Relaxed structures from a DFT study of Ni on Ga's site at the As core of the 90° Shockley partial in GaAs (F-43m)

They can include metastable forms and reference structures, such as a clean host or a free molecule. Learned potentials proposed many of the starting structures, and made any amorphous part.

The defect in the dipole's cell (As288Ga287Ni, net moment 1 μB), relaxed in r2SCAN:
576
Lattice="19.6274 -19.6999 0.0151 21.968 19.6999 -0.0305 0 0 16.0337" pbc="T T T"
Ga 22.715 -15.99 0.011
As 15.66 -13.553 0.01
As 22.619 -13.533 0.007
Ga 17.981 -12.721 0.01
As 10.977 -10.269 0.02
As 17.962 -10.258 0.008
Ga 20.283 -9.436 0.005
As 20.327 -6.976 0.005
As 27.218 -6.968 -0.001
Ga 29.522 -6.159 0.015
Ga 8.599 -6.124 0.017
Ga 15.702 -6.148 0.001
Ga 22.647 -6.148 0
As 36.241 -3.813 0
As 8.508 -3.662 0.018
As 15.832 -3.689 -0.003
As 22.778 -3.689 -0.002
As 29.611 -3.701 0.006
Ga 3.812 -2.867 0.013
Ga 18.194 -2.872 0.001
As 18.533 -0.427 0.001
Ga 1.104 0.418 0.016
As 35.413 2.781 -0.003
As 21.139 2.87 -0.004
As 14.351 3.002 -0.007
Ga 23.471 3.707 -0.007
Ga 37.716 3.684 -0.017
Ga 16.639 3.752 -0.002
As 30.586 6.101 0.028
As 16.706 6.187 0.005
As 23.58 6.163 -0.003
Ga 32.924 6.934 -0.005
Ga 19.004 6.989 -0.003
Ga 25.912 6.975 0.001
As 12.13 9.42 -0.014
As 19.024 9.434 0.002
As 25.947 9.438 -0.002
Ga 14.427 10.215 0.025
Ga 21.321 10.263 -0.006
Ga 28.273 10.258 0.01
As 21.283 12.717 -0.01
As 28.248 12.726 -0.006
Ga 16.693 13.456 -0.004
Ga 23.585 13.543 -0.013
As 23.476 15.999 -0.022
Ga 18.853 16.795 -0.021
As 3.455 -0.415 0.07
Ga 7.899 0.416 0.065
Ga 30.565 3.607 0.056
As 14.403 12.653 0.065
Ga 31.913 -2.878 0.192
Ga 13.893 0.618 0.258
As 32.527 -0.467 0.59
Ga 11.632 0.615 1.319
As 34.743 -0.627 1.783
Ga 12.178 -6.062 1.945
As 12.241 -3.575 1.857
As 28.822 -0.461 1.943
Ga 24.339 0.427 1.93
As 10.963 2.935 1.899
Ga 8.699 7.022 1.947
As 16.967 -16.825 2.005
Ga 19.27 -15.989 2.013
As 19.16 -13.536 2.01
As 26.041 -13.498 1.989
Ga 14.458 -12.756 2.015
Ga 21.465 -12.713 2.008
As 14.463 -10.27 2.009
As 21.437 -10.258 2.006
As 28.306 -10.247 1.989
Ga 30.615 -9.491 1.999
Ga 9.816 -9.402 2.027
Ga 16.796 -9.439 2.014
Ga 23.739 -9.427 2.006
As 30.609 -7.064 2.003
As 16.842 -6.969 2.019
As 23.775 -6.976 2.004
As 9.83 -6.905 2.016
Ga 19.18 -6.154 2.011
Ga 26.081 -6.162 1.998
As 5.026 -3.67 2.026
As 19.313 -3.693 2.016
As 26.183 -3.707 1.993
Ga 35.118 -3.033 2.016
Ga 21.653 -2.858 1.999
Ga 28.49 -2.912 1.999
Ga 14.682 -2.819 1.981
As 21.978 -0.41 1.983
Ga 17.495 0.418 2.026
Ga 39.258 0.422 1.961
As 4.232 2.876 2
As 17.712 2.872 2.003
As 24.627 2.875 1.991
Ga 34.128 3.549 1.999
Ga 20.019 3.699 2.002
Ga 26.998 3.672 2.002
Ga 6.484 3.763 1.962
Ga 13.208 3.825 1.973
As 27.082 6.142 2.002
As 34.093 6.059 1.992
As 13.265 6.243 2.002
As 20.126 6.152 2.002
Ga 29.433 6.94 2.038
Ga 15.572 6.989 2.009
Ga 22.436 6.986 2.002
As 15.579 9.424 2.023
As 22.472 9.444 2
As 29.459 9.43 2.014
Ga 17.873 10.235 2.009
Ga 24.787 10.271 2
As 17.837 12.678 2.01
As 24.762 12.732 1.995
Ga 20.119 13.523 1.996
Ga 27.08 13.567 2
As 20.01 15.975 1.985
Ga 22.287 16.815 1.98
As 21.958 19.272 1.979
Ga 32.886 -6.261 2.099
Ga 7.346 -2.8 2.063
As 15.196 -0.403 2.062
Ga 4.639 0.43 2.062
As 31.689 2.777 2.12
As 32.851 -3.826 2.215
As 7.027 -0.344 2.202
Ga 31.109 0.365 2.395
As 11.758 -0.365 3.653
Ga 11.183 -2.761 3.916
As 38.093 -0.431 3.925
Ga 27.668 0.408 3.894
Ga 35.71 0.409 3.873
Ga 9.852 3.812 3.929
As 9.841 6.241 3.944
As 20.429 -16.823 4.017
Ga 22.719 -15.99 4.019
As 15.67 -13.548 4.015
As 22.611 -13.54 4.014
Ga 17.99 -12.721 4.014
Ga 24.901 -12.715 4.008
As 10.981 -10.268 4.026
As 17.969 -10.261 4.014
As 24.863 -10.27 4.008
Ga 27.159 -9.468 3.998
Ga 13.303 -9.396 4.006
Ga 20.288 -9.44 4.011
As 20.331 -6.982 4.01
As 27.162 -7.036 4.004
As 13.326 -6.904 3.985
Ga 29.471 -6.318 4.008
Ga 22.645 -6.15 4.006
Ga 15.683 -6.115 4.02
Ga 8.675 -6.013 4.027
As 29.468 -3.905 3.995
As 36.247 -3.776 4.034
As 22.77 -3.695 4.002
As 15.782 -3.646 4.03
As 8.698 -3.5 4.03
Ga 3.787 -2.879 4.019
Ga 18.166 -2.852 4.017
Ga 25.088 -2.87 3.994
As 3.445 -0.423 4.017
As 25.361 -0.418 3.971
Ga 1.119 0.423 3.994
Ga 20.874 0.421 4.018
As 28.149 2.834 4.022
As 14.284 2.878 3.96
As 21.149 2.871 4.004
As 35.408 2.851 3.99
As 7.569 2.999 3.99
Ga 16.581 3.69 4.002
Ga 23.482 3.703 3.997
Ga 37.742 3.692 3.976
As 16.679 6.143 4.011
As 23.593 6.165 4.001
Ga 32.938 6.935 4.004
Ga 12.133 7.027 4.003
Ga 18.982 6.959 4.006
Ga 25.924 6.989 4.001
As 19.013 9.409 4.007
As 12.126 9.453 4.007
As 25.968 9.46 4.001
Ga 14.435 10.211 4.031
Ga 21.31 10.249 4.005
Ga 28.3 10.301 4.009
As 21.275 12.705 4
As 28.306 12.786 3.999
Ga 16.692 13.478 4.019
Ga 23.575 13.532 3.996
As 23.46 15.987 3.987
Ga 18.856 16.817 3.982
As 18.519 -0.408 4.069
Ga 14.059 0.409 4.054
Ga 30.576 3.608 4.121
As 30.592 6.098 4.071
As 14.417 12.641 4.063
Ga 31.68 -3.026 4.234
Ga 8.057 0.612 4.277
As 31.163 -0.628 4.746
Ga 10.312 0.608 5.337
As 28.863 -0.612 5.764
As 34.793 -0.481 5.924
Ga 39.256 0.419 5.934
As 10.937 2.93 5.91
As 16.952 -16.827 6.019
Ga 19.261 -15.997 6.022
As 19.154 -13.541 6.023
As 26.038 -13.498 6.025
Ga 14.502 -12.709 6.02
Ga 21.461 -12.721 6.021
As 21.429 -10.265 6.019
As 28.307 -10.253 6.002
As 14.483 -10.239 6.008
Ga 30.609 -9.473 6.029
Ga 9.818 -9.402 6.03
Ga 16.814 -9.427 6.016
Ga 23.731 -9.439 6.011
As 16.856 -6.966 6.011
As 23.759 -6.99 6.013
As 30.605 -7.046 6.036
As 9.83 -6.907 6.029
Ga 19.191 -6.152 6.014
Ga 26.065 -6.195 6.01
Ga 12.177 -6.061 6.009
As 5.002 -3.698 6.016
As 19.322 -3.696 6.01
As 26.136 -3.75 6.01
As 12.231 -3.569 6.006
Ga 28.436 -3.014 5.981
Ga 21.661 -2.863 6.009
Ga 35.085 -2.944 6.014
Ga 7.311 -2.821 6.015
As 21.988 -0.417 6.015
Ga 24.312 0.439 5.995
As 4.225 2.884 6.012
As 17.692 2.866 6.011
As 24.619 2.884 6.007
Ga 13.228 3.725 5.971
Ga 20.012 3.686 6.005
Ga 26.978 3.699 5.998
Ga 34.232 3.681 6.035
Ga 6.49 3.763 6.019
As 20.122 6.144 6.009
As 34.15 6.146 6.011
As 13.252 6.172 5.992
As 27.075 6.162 6.012
Ga 8.702 7.011 5.966
Ga 15.552 6.968 6.015
Ga 22.434 6.976 6.004
Ga 29.419 6.975 6.044
As 15.571 9.409 6.032
As 22.47 9.434 6.006
As 29.455 9.453 6.021
Ga 17.87 10.218 6.01
Ga 24.785 10.258 6.004
As 17.844 12.661 6.008
As 24.753 12.718 5.999
Ga 20.12 13.527 6.001
Ga 27.069 13.545 5.998
As 20.013 15.984 5.989
Ga 22.292 16.824 5.991
As 21.981 19.284 5.969
Ga 32.903 -6.282 6.087
Ga 14.644 -2.789 6.058
As 6.761 -0.405 6.098
Ga 4.47 0.426 6.05
Ga 17.334 0.422 6.071
As 31.905 2.819 6.146
As 32.871 -3.853 6.165
As 14.936 -0.337 6.197
Ga 32.559 0.433 6.442
As 10.193 -0.392 7.656
Ga 10.824 -2.787 7.917
As 25.51 -0.416 7.939
Ga 27.907 0.423 7.898
Ga 35.929 0.386 7.888
Ga 9.867 3.78 7.929
As 20.422 -16.825 8.031
Ga 22.712 -15.992 8.03
As 15.672 -13.537 8.031
As 22.616 -13.536 8.026
Ga 17.992 -12.713 8.03
Ga 24.898 -12.674 8.018
As 10.98 -10.259 8.04
As 17.967 -10.252 8.027
As 24.877 -10.231 8.018
Ga 13.313 -9.423 8.017
Ga 20.286 -9.433 8.024
Ga 27.181 -9.429 8.006
As 20.328 -6.974 8.024
As 27.205 -6.983 8.016
As 13.356 -6.947 7.993
Ga 29.51 -6.189 8.033
Ga 8.6 -6.124 8.035
Ga 15.705 -6.145 8.02
Ga 22.647 -6.149 8.021
As 36.238 -3.802 7.997
As 8.508 -3.662 8.035
As 15.834 -3.686 8.015
As 22.773 -3.689 8.019
As 29.568 -3.735 8.026
Ga 3.812 -2.867 8.032
Ga 18.196 -2.871 8.02
Ga 25.096 -2.857 8.012
As 18.535 -0.425 8.02
As 38.228 -0.441 7.969
Ga 1.1 0.418 8.042
Ga 20.864 0.421 8.005
As 35.436 2.82 8.025
As 7.622 2.889 8.001
As 21.14 2.87 8.012
As 28.183 2.864 7.98
As 14.35 3.002 8.009
Ga 23.472 3.706 8.009
Ga 37.746 3.702 8.01
Ga 16.637 3.753 8.014
As 30.596 6.111 8.041
As 9.835 6.212 7.965
As 16.705 6.188 8.02
As 23.581 6.162 8.013
Ga 32.938 6.948 8.02
Ga 12.134 6.989 7.995
Ga 19.003 6.987 8.013
Ga 25.911 6.977 8.016
As 12.131 9.419 8.005
As 19.025 9.431 8.017
As 25.947 9.439 8.014
Ga 14.43 10.21 8.04
Ga 21.321 10.263 8.01
Ga 28.274 10.258 8.028
As 21.283 12.718 8.007
As 28.249 12.725 8.011
Ga 16.693 13.459 8.004
Ga 23.585 13.543 8.005
As 23.477 16 7.997
Ga 18.854 16.796 7.996
As 3.451 -0.414 8.092
Ga 7.899 0.415 8.08
Ga 30.588 3.628 8.094
As 14.407 12.646 8.079
Ga 31.881 -3.013 8.228
Ga 13.894 0.618 8.275
As 32.435 -0.624 8.722
Ga 11.632 0.614 9.335
As 34.717 -0.631 9.755
As 12.24 -3.575 9.876
As 10.963 2.934 9.915
As 16.965 -16.826 10.039
Ga 19.269 -15.99 10.038
As 19.159 -13.537 10.033
As 26.041 -13.498 10.007
Ga 14.458 -12.757 10.037
Ga 21.464 -12.713 10.029
As 14.463 -10.271 10.029
As 21.437 -10.258 10.026
As 28.306 -10.248 10.007
Ga 30.614 -9.493 10.02
Ga 9.816 -9.404 10.05
Ga 16.796 -9.439 10.033
Ga 23.74 -9.427 10.025
As 30.609 -7.065 10.026
As 16.842 -6.969 10.038
As 23.776 -6.975 10.024
As 9.83 -6.907 10.035
Ga 19.18 -6.154 10.031
Ga 26.082 -6.161 10.018
Ga 12.178 -6.063 9.965
As 5.026 -3.671 10.043
As 19.313 -3.693 10.036
As 26.185 -3.706 10.017
Ga 35.114 -3.048 10.014
Ga 21.654 -2.858 10.022
Ga 28.492 -2.91 10.031
Ga 14.681 -2.819 9.999
As 28.81 -0.458 9.962
As 21.985 -0.41 10.006
Ga 17.495 0.419 10.044
Ga 24.348 0.426 9.96
Ga 39.247 0.42 10.007
As 4.233 2.876 10.018
As 17.711 2.873 10.02
As 24.632 2.875 10.002
Ga 34.136 3.552 10.035
Ga 20.019 3.699 10.019
Ga 27.003 3.672 10.01
Ga 6.485 3.763 9.979
Ga 13.208 3.824 9.99
As 27.083 6.142 10.014
As 34.094 6.059 10.018
As 13.265 6.242 10.019
As 20.126 6.152 10.019
Ga 8.698 7.021 9.965
Ga 15.572 6.987 10.027
Ga 22.435 6.986 10.018
As 15.579 9.421 10.041
As 22.472 9.444 10.016
As 29.46 9.426 10.032
Ga 17.873 10.233 10.021
Ga 24.787 10.27 10.017
As 17.837 12.676 10.017
As 24.762 12.732 10.012
Ga 20.118 13.522 10.012
Ga 27.08 13.566 10.018
As 20.009 15.975 10.002
Ga 22.286 16.816 9.999
As 21.95 19.271 10.008
Ga 32.898 -6.297 10.128
Ga 7.346 -2.801 10.08
As 15.195 -0.403 10.081
Ga 4.64 0.43 10.08
As 31.689 2.799 10.15
Ga 29.434 6.934 10.06
As 7.029 -0.344 10.218
As 32.864 -3.869 10.252
Ga 31.059 0.42 10.453
As 11.756 -0.365 11.671
Ga 11.181 -2.761 11.933
Ga 27.698 0.409 11.943
Ga 9.854 3.811 11.946
As 20.434 -16.823 12.037
Ga 22.722 -15.986 12.037
As 15.653 -13.569 12.037
As 22.615 -13.536 12.032
Ga 17.977 -12.732 12.036
Ga 24.906 -12.707 12.026
As 10.977 -10.282 12.047
As 17.963 -10.27 12.032
As 24.872 -10.259 12.026
Ga 27.169 -9.451 12.016
Ga 13.297 -9.405 12.027
Ga 20.283 -9.444 12.03
As 20.331 -6.985 12.029
As 27.182 -7.013 12.022
As 13.324 -6.911 12.004
Ga 29.492 -6.278 12.029
Ga 22.647 -6.15 12.026
Ga 15.68 -6.119 12.039
Ga 8.674 -6.014 12.044
As 29.517 -3.852 12.022
As 36.249 -3.792 12.035
As 22.775 -3.695 12.023
As 15.78 -3.649 12.048
As 8.698 -3.502 12.047
Ga 3.787 -2.88 12.036
Ga 18.164 -2.854 12.035
Ga 25.095 -2.868 12.021
As 3.447 -0.423 12.035
As 25.384 -0.419 11.999
As 38.042 -0.444 11.953
Ga 35.603 0.346 11.951
Ga 1.123 0.423 12.014
Ga 20.874 0.42 12.037
As 28.136 2.841 12.033
As 35.376 2.803 12.029
As 14.284 2.878 11.977
As 21.15 2.871 12.019
As 7.57 2.998 12.006
Ga 16.582 3.69 12.02
Ga 23.484 3.703 12.011
Ga 37.713 3.667 12.006
As 16.679 6.143 12.029
As 9.842 6.24 11.962
As 23.593 6.164 12.016
Ga 32.925 6.916 12.035
Ga 12.133 7.025 12.021
Ga 18.982 6.961 12.022
Ga 25.925 6.987 12.018
As 19.012 9.411 12.023
As 12.126 9.451 12.026
As 25.968 9.458 12.017
Ga 21.31 10.249 12.021
Ga 28.3 10.298 12.025
As 21.274 12.704 12.016
As 28.306 12.784 12.015
Ga 16.695 13.469 12.028
Ga 23.574 13.531 12.013
As 23.459 15.986 12.004
Ga 18.853 16.814 12
As 18.518 -0.408 12.087
Ga 14.058 0.41 12.071
As 30.583 6.08 12.09
Ga 14.437 10.2 12.054
As 14.423 12.627 12.095
Ga 30.563 3.582 12.196
Ga 31.737 -2.958 12.261
Ga 8.058 0.612 12.291
As 31.375 -0.496 12.76
Ga 10.315 0.608 13.358
As 28.989 -0.552 13.785
Ga 39.241 0.408 13.947
As 10.938 2.93 13.928
As 16.947 -16.836 14.036
Ga 19.256 -15.999 14.038
As 19.152 -13.544 14.04
As 26.04 -13.496 14.042
Ga 14.458 -12.76 14.039
Ga 21.46 -12.719 14.038
As 14.463 -10.274 14.025
As 21.433 -10.262 14.036
As 28.308 -10.248 14.019
Ga 30.608 -9.469 14.045
Ga 9.816 -9.406 14.047
Ga 16.797 -9.447 14.033
Ga 23.737 -9.43 14.028
As 16.848 -6.98 14.028
As 23.773 -6.979 14.03
As 9.829 -6.91 14.046
Ga 19.184 -6.16 14.03
Ga 26.082 -6.17 14.028
Ga 12.174 -6.063 14.026
As 5.002 -3.699 14.032
As 19.318 -3.702 14.026
As 26.177 -3.722 14.027
As 12.23 -3.571 14.022
Ga 35.114 -2.978 14.034
Ga 21.658 -2.866 14.026
Ga 28.483 -2.948 14.006
Ga 7.312 -2.823 14.032
As 34.634 -0.582 13.977
As 21.99 -0.418 14.032
Ga 24.318 0.436 14.015
As 4.229 2.885 14.028
As 17.693 2.866 14.028
As 24.612 2.883 14.024
Ga 13.23 3.724 13.989
Ga 20.014 3.688 14.021
Ga 26.969 3.697 14.017
Ga 6.493 3.765 14.036
As 20.122 6.146 14.025
As 34.1 6.056 14.032
As 13.253 6.171 14.009
As 27.072 6.16 14.029
Ga 8.704 7.014 13.982
Ga 15.553 6.965 14.035
Ga 22.435 6.975 14.021
As 22.469 9.434 14.023
As 29.453 9.449 14.037
Ga 17.87 10.219 14.028
Ga 24.785 10.256 14.021
As 17.841 12.661 14.027
As 24.753 12.717 14.016
Ga 20.118 13.525 14.018
Ga 27.069 13.544 14.014
As 20.01 15.98 14.006
Ga 22.288 16.823 14.006
As 21.974 19.282 13.981
As 30.605 -7.039 14.054
Ga 32.897 -6.274 14.107
Ga 14.642 -2.79 14.074
As 6.766 -0.406 14.114
Ga 4.475 0.427 14.065
Ga 17.331 0.422 14.087
Ga 34.112 3.54 14.061
Ga 29.419 6.97 14.063
As 15.573 9.405 14.055
As 32.878 -3.845 14.194
As 14.933 -0.337 14.214
As 31.762 2.603 14.185
Ni 32.589 0.424 14.43
As 10.192 -0.393 15.676
Ga 10.824 -2.787 15.933
Ga 35.876 0.335 15.89
Ga 27.933 0.424 15.904
Ga 9.867 3.781 15.947
As 20.425 -16.825 16.043
Ga 24.901 -12.669 16.034
As 24.882 -10.225 16.033
Ga 13.307 -9.431 16.031
Ga 27.186 -9.417 16.023
As 13.354 -6.952 16.008
Ga 25.102 -2.852 16.021
As 25.524 -0.413 15.956
As 38.207 -0.449 15.97
Ga 20.859 0.421 16.017
As 7.623 2.889 16.018
As 28.159 2.867 16.008
As 9.836 6.213 15.981
Ga 12.134 6.99 16.01
